Computed values

| compound | symmetry | case | theory | remark | result |
|---|---|---|---|---|---|
| Hf<sub>4</sub>NbMoC<sub>4</sub>N<sub>2</sub> | C2, No. 5 | - | r²SCAN+SOC | doubtful: it includes the strain energy of another functional's geometry | mixing enthalpy with respect to Amm2 Hf<sub>4</sub>NbMoN<sub>6</sub> and Amm2 Hf<sub>4</sub>NbMoC<sub>6</sub> -4.245 meV atom⁻¹ |
| TlAu3O6 | C2/m | sheet, 1 layer | HSE06+D3 | - | cleavage energy 0.46 J/m2 |
| Na<sub>3</sub>LaCl<sub>6</sub>(10-10) surface | R-3, No. 148 | 8.1 Å slab | HSE12s | doubtful: it includes the strain energy of another functional's geometry | surface energy σ 0.18 J/m2 |
| IrBiSe(100) surface | P2<sub>1</sub>/c, No. 14 | 12.7 Å slab | BEEF-vdW | doubtful: it includes the strain energy of another functional's geometry | surface energy σ 0.74 J/m2 |
| P<sub>2</sub>S<sub>3</sub> | Pmn2<sub>1</sub>, No. 31 | atomically thin sheet, 1-layer slab | rVV10 | - | ionization potential (IP) 6.19 eV |
| W<sub>2</sub>Ga<sub>2</sub>Al<sub>7</sub> | C2/m, No. 12 | - | r²SCAN | - | DOS within ~0.4 eV of E<sub>F</sub> 0.330 states/eV per atom |
| tetragonal BaWO<sub>4</sub> | - | titanium atom occupying a barium lattice site (TiBa), 1 of 4 replaced | MVS | - | net magnetic moment of the simulation cell (spin only) 1.993 μ_B; highest spin moment of any atom 1.064 μ_B |
| Mg2Rh5NiB2 | P4/mbm | neutral H interstitial, 40-atom cell, from the pure elements | r²SCAN | - | defect formation enthalpy ΔH<sub>f</sub> -0.10 eV |
| Sc<sub>4</sub>TiAs<sub>5</sub> | - | (100) slab, ~8 Å slab cut parallel to {310} of the cubic parent structure, with Hf occupying the outermost Sc sites | GGA-PBEsol | - | work function 4.09 eV |
| GaAl4Se7 | Pmn21 | - | OFR2 | doubtful: the average over energy may be far from the value at the Fermi level itself, and can even change the other way | DOS within ~0.4 eV of E<sub>F</sub> 0.230 states/eV per atom |
| HfSb<sub>2</sub> | I4/mcm, No. 140 | - | r²SCAN+SOC | - | DOS within ~0.4 eV of E<sub>F</sub> 0.288 states/eV per atom |
| SrI<sub>4</sub> | P-1, No. 2 | neutral iodine vacancy (VI) (next to 2 I and 1 Sr), 30-atom simulation cell | optB88-vdW | doubtful: the moment doesn't fit the electron count, so bands are partly filled on this k-mesh | computed largest eigenvalue gap in the neighborhood of the Fermi level 1.654 eV; computed HOMO-LUMO gap 0.000 eV |
| La2PdIn2 | C2/m | (110) surface, 11.2 Å film | r²SCAN | - | mean NN distance 2.818 Å; vertical distance between the film's topmost and bottommost nuclei 10.32 Å; closest atom–atom distance 2.692 Å |
| In<sub>5</sub>Sn<sub>2</sub>Bi<sub>5</sub> | C2/m, No. 12 | magnesium atom occupying a bismuth lattice site (MgBi) (12-fold site), 1 of 15 replaced | GGA-PBEsol | - | substitutional energy -0.09 eV |
| FeCo<sub>5</sub>Ni<sub>12</sub> | Cmmm, No. 65 | - | GGA-PBEsol | - | lowest ω<sub>opt</sub>(Γ) (< 0 if imaginary) 121.4 1/cm |
| Ga<sub>2</sub>Sn<sub>2</sub>Bi(101) surface | I4/mmm, No. 139 | 11.2 Å slab | WC | - | DOS within ~0.2 eV of E<sub>F</sub> 0.450 states/eV per atom |
| CsPbBiCl<sub>6</sub>(11-20) surface | P312, No. 149 | 11.0 Å slab | HSE | - | mean NN distance 2.730 Å; vertical distance between the film's topmost and bottommost nuclei 10.13 Å; closest atom–atom distance 2.529 Å |
| In<sub>5</sub>Ga<sub>3</sub>P<sub>4</sub>As<sub>4</sub> | Cm, No. 8 | - | GGA-PBEsol | doubtful: the gap is so narrow that the bands may be inverted | hole effective mass (harmonic mean over directions) 0.067 mₑ |
| W3MoSe5Te3 | P1 | - | HSE03+SOC | - | computed largest eigenvalue gap in the neighborhood of the Fermi level 1.099 eV; computed HOMO-LUMO gap 1.099 eV |
| Ca<sub>4</sub>MgAu | F-43m, No. 216 | indium atom occupying a magnesium lattice site (InMg), 1 of 4 replaced | MACE-MPA-0 (machine-learned potential) | - | substitutional energy -0.89 eV |
| In<sub>2</sub>AsSb | P1, No. 1 | neutral arsenic vacancy (VAs) (site 2 of 2), 32-atom simulation cell | r²SCAN | - | average outward movement of the atoms coordinating the defect site -0.186 Å; maximum host-atom displacement 0.904 Å |
| Bi2Se2Te | Immm | (100) surface, 10.6 Å film | DFT-LDA | - | ionization potential (IP) 5.20 eV |
| TaW4Mo | P21/m | Sc substituting for Ta, 1 in 4 | GGA-PBEsol | - | substitutional energy 0.80 eV |
| RuAl<sub>8</sub> | I4/mmm, No. 139 | - | PET-OMat-S (machine-learned potential) | doubtful: the cell is unstable against strain in DFT | elastic stiffness constant C<sub>11</sub> 103.5 GPa; elastic stiffness constant C<sub>12</sub> 122.6 GPa; elastic stiffness constant C<sub>13</sub> 83.80 GPa; elastic stiffness constant C<sub>33</sub> 150.3 GPa; elastic stiffness constant C<sub>44</sub> -1.68 GPa |